The 10 O atoms (those within 4 Å of the defect) at an O vacancy (charge 0; the missing O was bonded to 1 In, 2 Ga and 1 Zn; nearest metals Ga at 1.6 Å, In at 2.1 Å, Ga at 2.2 Å, Zn at 2.5 Å and Ga at 2.9 Å) in InGaZnO4 in a low-density amorphous state at 4.75 g/cm³ was studied in r²SCAN (remark: not checked against measurements; a learned potential made the glass), where its site-averaged initial-state O 1s CLBE shift relative to the same sites without the defect equals -0.09 eV.